First-principles data

formula	space group	theory	remark	top zone-centre optical mode [1/cm]
Ni2GeSi	P21/m	DFT (PBEsol)	without LO-TO splitting	390
Bi3SbSeTe5	Cm	PET-OMAD-S (machine-learned potential)	without LO-TO splitting	155